Calculated properties

With r2SCAN meta-GGA, we obtain for a neutral missing Ni atom in 2H-silver nickelate (space group P6$_3$/mmc) (32-site supercell) (remark: doubtful: the cells may differ in a second way, such as a distortion that only some of them made, so their differences needn't come from the stated change) a largest displacement magnitude among host-lattice atoms of 0.131 angstrom.
Calculations on a neutral N interstitial in PdNiGe (space group P4/nmm) (24-atom cell) with r2SCAN meta-GGA yield a largest displacement magnitude among host-lattice atoms of 0.916 angstrom.
Calculations on the neutral Li interstitial in ordered ZnS$_{0.5}$Se$_{0.25}$Te$_{0.25}$ (space group I$\bar{4}$) (32-site supercell) with r2SCAN meta-GGA yield a largest displacement magnitude among host-lattice atoms of 0.167 angstrom.
With r2SCAN meta-GGA, we obtain for a neutral missing Cl atom (site 2 of 3) in As1 Cl2 Hg2 (space group C2/m) (40-site supercell) a largest displacement magnitude among host-lattice atoms of 2.442 angstrom.
Calculations on a neutral missing Se atom (site 2 of 4) in B2 Na2 Se7 (space group P$\bar{1}$) (44-site supercell) with HSE06 hybrid DFT yield a largest displacement magnitude among host-lattice atoms of 1.157 angstrom.
Calculations on the neutral H interstitial in CaLa$_2$Ru intermetallic (space group C2/m) (24-site supercell) with r2SCAN meta-GGA (remark: doubtful: the cells may differ in a second way, such as a distortion that only some of them made, so their differences needn't come from the stated change) yield a largest displacement magnitude among host-lattice atoms of 0.428 angstrom.
With r2SCAN meta-GGA, we obtain for the neutral O interstitial in AuAg$_7$ intermetallic (space group Fm$\bar{3}$m) (32-site supercell) a largest displacement magnitude among host-lattice atoms of 0.244 angstrom.
Calculations on the neutral Cl interstitial in zinc nitride (ZnN$_6$) (space group P1) (28-site supercell) with r2SCAN meta-GGA (remark: doubtful: a reported test of magnetic order or of stability may not show what is said of it) yield a largest displacement magnitude among host-lattice atoms of 1.662 angstrom.
With r2SCAN meta-GGA, we obtain for a neutral Ba self-interstitial in Ba$_4$Ni intermetallic (space group Fdd2) (30-site supercell) a largest displacement magnitude among host-lattice atoms of 1.288 angstrom.
Calculations on a neutral Li interstitial in SrLa2RuO6 (space group R-3) (30-atom cell) with HSE06 hybrid DFT yield a largest displacement magnitude among host-lattice atoms of 0.689 angstrom.
With r2SCAN meta-GGA, we obtain for the neutral He interstitial in cadmium aluminum telluride (CdAl$_2$Te$_4$) (space group P$\bar{4}$2m) (28-site supercell) a largest displacement magnitude among host-lattice atoms of 0.110 angstrom.
Calculations on a neutral Zn interstitial in La2Pd3ZnGe4 (space group P-4m2) (30-atom cell) with r2SCAN meta-GGA yield a largest displacement magnitude among host-lattice atoms of 1.134 angstrom.
Calculations on the neutral N interstitial in BaPtPd$_2$ intermetallic (space group C2/m) (36-site supercell) with r2SCAN meta-GGA yield a largest displacement magnitude among host-lattice atoms of 0.228 angstrom.
Calculations on a neutral S self-interstitial in barium sulfide (space group R$\bar{3}$m) (+0.8% biaxial strain in the (111) plane, 32-atom supercell) with DFT (PBEsol) yield a largest displacement magnitude among host-lattice atoms of 0.502 angstrom.
Calculations on a neutral Ge self-interstitial in C3 Ge6 Si5 (space group Cm) (28-site supercell) with r2SCAN meta-GGA yield a largest displacement magnitude among host-lattice atoms of 1.157 angstrom.
With r2SCAN meta-GGA, we obtain for a neutral W-on-Ti antisite (next to 8 Ti and 6 W) in Ti3W5 (space group C2/m) (24-atom cell) a largest displacement magnitude among host-lattice atoms of 0.050 angstrom.
With r2SCAN meta-GGA, we obtain for a neutral Sc self-interstitial in scandium silver indium selenide (Sc$_3$Ag$_3$InSe$_8$) (space group R$\bar{3}$m) (30-site supercell) a largest displacement magnitude among host-lattice atoms of 0.130 angstrom.
With r2SCAN meta-GGA, we obtain for the neutral H interstitial in potassium nickel iridium chloride (KNiIrCl$_6$) (space group P312) (27-site supercell) a largest displacement magnitude among host-lattice atoms of 0.557 angstrom.
Calculations on a neutral Sb self-interstitial in niobium aluminum antimonide (Nb$_2$AlSb$_3$) (space group P$\bar{4}$m2) (24-site supercell) with r2SCAN meta-GGA yield a largest displacement magnitude among host-lattice atoms of 0.671 angstrom.
With r2SCAN meta-GGA, we obtain for a neutral Pd self-interstitial in Pd$_{12}$Sn$_3$Bi intermetallic (space group P4/mmm) (32-site supercell) a largest displacement magnitude among host-lattice atoms of 1.026 angstrom.
Calculations on a neutral Hf interstitial in Hf3TiS4Se4 (space group P-3m1) (36-atom cell) with r2SCAN+D3(BJ) yield a largest displacement magnitude among host-lattice atoms of 0.094 angstrom.
With r2SCAN+rVV10, we obtain for a neutral Mo self-interstitial in molybdenum dichloride dioxide (space group Cc) (30-site supercell) a largest displacement magnitude among host-lattice atoms of 0.688 angstrom.
Calculations on a neutral O self-interstitial in α-BaZrP$_2$O$_8$ (space group C2/m) (36-site supercell) with HSE06 hybrid DFT yield a largest displacement magnitude among host-lattice atoms of 1.089 angstrom.
Calculations on a neutral Au interstitial in Ta2O5 (space group Cmmm) (28-atom cell) with r2SCAN meta-GGA yield a largest displacement magnitude among host-lattice atoms of 0.506 angstrom.
Calculations on the neutral O interstitial in FeIrGa intermetallic (space group P$\bar{6}$2m) (27-site supercell) with r2SCAN meta-GGA yield a largest displacement magnitude among host-lattice atoms of 0.437 angstrom.
Calculations on the neutral H interstitial in cerium manganese silicide (CeMnSi) (space group P4/nmm) (24-site supercell) with DFT (PBEsol) yield a largest displacement magnitude among host-lattice atoms of 0.073 angstrom.
With r2SCAN meta-GGA, we obtain for a neutral In self-interstitial in As2 In3 P1 (space group Cm) (36-site supercell) a largest displacement magnitude among host-lattice atoms of 0.224 angstrom.
Calculations on the neutral H interstitial in barium lanthanum antimonide (BaLaSb) (space group I4/mmm) (30-site supercell) with r2SCAN meta-GGA yield a largest displacement magnitude among host-lattice atoms of 0.059 angstrom.
With r2SCAN meta-GGA, we obtain for the neutral O interstitial in tantalum silicide (Ta$_3$Si$_2$) (space group P4/mbm) (30-site supercell) a largest displacement magnitude among host-lattice atoms of 0.114 angstrom.
With r2SCAN meta-GGA, we obtain for a neutral O vacancy (site 1 of 2) in NiBi2O6 (space group Pnnm) (36-atom cell) a largest displacement magnitude among host-lattice atoms of 0.373 angstrom.
Calculations on the neutral H interstitial in hafnium aluminum nitride (Hf$_6$Al$_2$N) (space group Fm$\bar{3}$m) (36-site supercell) with r2SCAN meta-GGA yield a largest displacement magnitude among host-lattice atoms of 0.114 angstrom.
With r2SCAN meta-GGA, we obtain for a neutral missing Cl atom in potassium hexachloromanganate(II) (space group Im$\bar{3}$m) (44-site supercell) a largest displacement magnitude among host-lattice atoms of 0.061 angstrom.